cubic MgSc5Se8 (F-43m) by r2SCAN+rVV10 => L* 56, a* (CIELAB colour) 0.00, b* -12, C* 12
rhombohedral Mn3Sn2Se2 (R-3m) by r2SCAN meta-GGA => L* 74, a* (CIELAB colour) 1, b* 3, C* 3
BaSr2Al2Sb4 (C2/m) by r2SCAN+rVV10 => L* 69, a* (CIELAB colour) 3, b* -4, C* 5
monoclinic Y2IrZn (P21/m) by r2SCAN meta-GGA => L* 75, a* (CIELAB colour) 5, b* 1, C* 5
BaYPd4In2 (P-6m2) by r2SCAN meta-GGA => L* 73, a* (CIELAB colour) 7, b* 8, C* 11
tetragonal Ca2IrPd3As4 (P-4m2) by r2SCAN meta-GGA => L* 76, a* (CIELAB colour) 6, b* 20, C* 20
D019 trinickel aluminide by r2SCAN meta-GGA => L* 84, a* (CIELAB colour) 1, b* 5, C* 5
orthorhombic ordered MgIn0.5Al0.5 (Pmmm) by r2SCAN meta-GGA => L* 93, a* (CIELAB colour) 0.00, b* -2, C* 2